## trigonal AuCu2InSn4 in P-3m1, Pd on the Cu site (PdCu), 1 in 8
MS-B86bl results
density of states within about 0.4 eV of the Fermi level: 0.416 states/eV per atom

## triclinic Nb4W3 in P1, neutral vacant W site (VW) (next to 9 Nb and 5 W), 35-atom cell
r2SCAN results
density of states within about 0.4 eV of the Fermi level: 0.806 states/eV per atom

## Ti4Cu3Al in P4mm, neutral Ti vacancy (site 4 of 4), 32-atom cell, from the pure elements
HSE06 results
remark: doubtful: it includes the strain energy of another functional's geometry
formation energy: 2.77 eV

## InGa4Al3As8 in Pm, Si substituting for Ga (site 4 of 4), 1 in 16
BEEF-vdW results
remark: doubtful: it includes the strain energy of another functional's geometry
substitution energy: 1.11 eV

## tetragonal MgAg2SiS4 in I-42m
PBEsol results
shear modulus (Hill average): 17.89 GPa
Young's modulus (Hill average): 49.33 GPa
elastic constant C11: 83.87 GPa
elastic constant C12: 61.09 GPa
elastic constant C13: 59.08 GPa

## InGa3Se3S, two-dimensional structure
rVV10 results
ionization energy: 5.98 eV

## monoclinic Ca2Pd2Au3 (001) in C2/m, 19.2 Å film
SevenNet-l3i5 (machine-learned potential) results
surface energy: 0.74 J/m²

## trigonal Cd5ZnS4Te2 in P3m1, P on the Te site (PTe) (site 2 of 2), 1 in 8
r2SCAN results
lattice constant a: 4.220 Å
lattice constant c: 21.00 Å
mean distance from the doped site to its 4 nearest neighbours: 2.488 Å
change in volume per atom: -1.655 %